Simulation summary

[r2SCAN with HSE06 band edges] Al₃Cs₂F₁₂Li (R-3m, rhombohedral), aluminum on the lithium site (remark: further charges may be stable): transition level above valence band (+2/0) = 8.26 eV, transition level below conduction band (+2/0) = 1.35 eV